Calculated properties

Task: estimate the r2SCAN result for an O atom (bonded to 2 In and 2 Ga at 1.83 to 2.50 Å) in amorphous indium gallium oxide with an atomic In:Ga ratio of 2:1 (quenched sample no. 2, free of defects) (remark: such values missed their lab check; a learned potential made the glass).
Answer: ¹⁷O quadrupole coupling constant (C_Q) -3.13 MHz and asymmetry ηQ of the quadrupole coupling tensor 0.16

Q: What does r2SCAN give for an O atom (bonded to 2 In and 1 Ga; 1.75 Å from the defect) at interstitial H (charge +1; as a hydroxyl; nearest metals In at 2.5 Å, Zn at 2.5 Å, Zn at 2.5 Å, Ga at 2.7 Å and Ga at 3.0 Å) in amorphous multicomponent oxide with In, Ga and Zn cations in a mole ratio of 3:1:2 (remark: such values missed their lab check; a learned potential made the glass)?
A: The ¹⁷O quadrupole coupling constant (C_Q) is 3.77 MHz and the asymmetry ηQ of the quadrupole coupling tensor is 0.55.

Task: estimate the HSE06 on r2SCAN geometries result for an O atom (bonded to 2 In and 1 Zn; to 2 In and 2 Zn without the defect; 3.72 Å from the defect) at an O vacancy holding two H (charge 0; as two H on metals; the missing O was bonded to 2 In and 2 Zn; nearest metals Zn at 2.1 Å, In at 2.2 Å, Zn at 2.6 Å, In at 3.2 Å and Ga at 3.4 Å) in amorphous InGaZnO4 of low density (5.24 g/cm³) (remark: such values missed their lab check; a learned potential made the glass; includes a lasting rearrangement of the glass).
Answer: ¹⁷O quadrupole coupling constant (C_Q) 5.41 MHz

Q: What does HSE06 on r2SCAN geometries give for an O atom (bonded to 2 In and 1 Ga; 1.71 Å from the defect) at interstitial H (charge +1; as a hydroxyl; nearest metals Zn at 2.3 Å, Zn at 2.6 Å, In at 2.6 Å, In at 2.6 Å and Ga at 2.8 Å) in amorphous multicomponent oxide with In, Ga and Zn cations in a mole ratio of 5:1:3 (remark: such values missed their lab check; a learned potential made the glass)?
A: The ¹⁷O quadrupole coupling constant (C_Q) is 3.52 MHz.